Crystal	Symmetry	System	Theory	Remark	Result	measured
NbV2Mo	C2	-	r2SCAN	-	density of electronic states g(E) within roughly 0.4 eV on either side of the Fermi level 1.155 states/eV per atom; highest zone-center phonon frequency of the computed cell 269.7 1/cm; formation energy referenced to the Immm phases of V₃Mo and Nb₃Mo 47.31 meV per atom	-
tetragonal SrCuCl₄	I4/mcm, #140	-	LDA+U	not the ground state	largest atomic spin magnetic moment 0.533 μ_B	-
orthorhombic CuAlSSe	I2₁2₁2₁, #24	-	PET-MAD-S 1.6 (machine-learned potential)	-	direction-averaged lattice contribution to the thermal conductivity at room temperature 4.613 W/m-K; lattice thermal conductivity (κxx + κyy + κzz)/3 at room temperature with one isotope per element 4.645 W/m-K	-
SnPb4Si3	Amm2	-	MACE-MPA-0 (machine-learned potential)	-	bulk modulus B0 36 GPa	-
orthorhombic Hf₂MoTiN₂	Amm2, #38	-	r2SCAN	-	formation energy from the elements -1.15 eV per atom	-
orthorhombic Ag₂SnSTe₂	Cmc2₁, #36	-	HISS	-	conduction-band effective mass 0.13 m_0	-
monoclinic AlB₃As₄	Cm, #8	-	r2SCAN	-	calculated Eg 0.78 eV	-
orthorhombic Ga₅BP₆	Pmm2, #25	-	GFN1-xTB (tight binding)	-	mean atomic volume 20.6 Å³/atom	-
Al4NP2As	Cm	-	r2SCAN	-	calculated smallest direct gap 0.798 eV	-
BeAg2SnTe4	I-4	-	HSE06	doubtful	conduction-band effective mass 0.25 m_0	-
CoNiIn2	P4/mmm	-	PET-OMat-S (machine-learned potential)	-	formation energy from the elements 0.02 eV per atom	-
TaZnGaAl	I-4m2	-	HSE06	-	calculated Eg 0.00 eV	-
IrTaO4	I41md	-	r2SCAN	-	calculated smallest direct gap 1.409 eV	-
Ba2Br5	Ibam	-0.75% biaxial strain in the (001) plane	optPBE-vdW	-	calculated Eg 0.00 eV	-
trigonal silver aluminum disulfide	P3m1, #156	+3% biaxial strain parallel to (0001), zero out-of-plane strain	PBEsol	without LO-TO splitting	maximum zone-center phonon frequency (no LO-TO splitting) 412 1/cm	-
CaPd5	P6/mmm	-	WC+SOC	-	density of electronic states g(E) within roughly 0.2 eV on either side of the Fermi level 0.868 states/eV per atom	-
orthorhombic Ag₂InSn₃	Fmm2, #42	-	PET-OMat-S (machine-learned potential)	-	isotropic shear modulus μ (Hill approximation) 14.84 GPa; Young's modulus (Voigt–Reuss–Hill average) 40.83 GPa; highest zone-center phonon frequency of the computed cell 144.8 1/cm; formation energy referenced to the I4/mcm phases of AgIn₂ and AgSn₂ -11.73 meV per atom; Poisson's ratio from the Hill-averaged bulk and shear moduli 0.376; polycrystalline longitudinal elastic wave velocity vl 3.074 km/s	-
rhombohedral SrCa₂TeO₆	R3̄, #148	-	GW (G₀W₀@HSE06)	-	calculated Eg 6.43 eV	-
tetragonal NiCuSn₄	P4/mmm, #123	under +1.2% shear between [110] and [001]	r2SCAN	-	calculated Eg 0.00 eV	-
hexagonal Ti₃IrPdIn₃	P6̄, #174	-	r2SCAN	-	formation energy from the elements -0.54 eV per atom	-
hexagonal HfPt₂Ga	P6₃/mmc, #194	constrained to the TiPt₂Ga lattice	HSEsol	-	softest optical mode frequency at q = 0 (negative if unstable) 72.10 1/cm	-
CsNa2Bi	Pmmn	at 6 GPa	optB88-vdW	doubtful: the result may have an error that comes from the set-up or the analysis; without LO-TO splitting	maximum zone-center phonon frequency (no LO-TO splitting) 172 1/cm	-
tetragonal FeCo₂In₄	I4/mmm, #139	-	LDA	doubtful: it includes the strain energy of another functional's geometry	formation energy from the elements 0.10 eV per atom	-
tetragonal RbMgBi	P4/nmm, #129	-2.25% biaxial strain parallel to (110), zero out-of-plane strain	PBEsol	-	calculated Eg 0.46 eV	-
Ca4H5F3	P-43m	-	LDA	-	formation energy from the elements -2.02 eV per atom	-
CaGe2O5	P-1	-1% biaxial strain in the (100) plane	rigid-ion Morse (force field)	without LO-TO splitting	maximum zone-center phonon frequency (no LO-TO splitting) 958 1/cm	-
tetragonal CaPtCuGe₂	I4̄m2, #119	-	PBEsol	-	density of electronic states g(E) within roughly 0.2 eV on either side of the Fermi level 0.463 states/eV per atom; isotropic shear modulus μ (Hill approximation) 29.60 GPa; Young's modulus (Voigt–Reuss–Hill average) 80.71 GPa; c11 153.0 GPa; c12 47.69 GPa; c13 83.49 GPa	-
tetragonal HfTiCu	P4/mmm, #123	-	HSE12+SOC	doubtful: the average over energy may be far from the value at the Fermi level itself, and can even change the other way	density of electronic states g(E) within roughly 0.2 eV on either side of the Fermi level 0.304 states/eV per atom	-
wurtzite aluminum nitride	P6₃mc, #186	-	r2SCAN	-	formation energy from the elements -1.63 eV per atom	formation enthalpy = -318 kJ/mol (298.15 K)
CsBrF2	R-3m	-	vdW-DF-cx	-	Debye characteristic temperature from elastic data 184.9 K	-
rhombohedral Li₃NbSeTe₃	R3m, #160	-	r2SCAN0	-	calculated Eg 1.79 eV	-
tetragonal scheelite bismuth orthovanadate	-	(001) plane strained biaxially by +2%	GW (G₀W₀@PBEsol)	-	calculated smallest direct gap 3.615 eV	-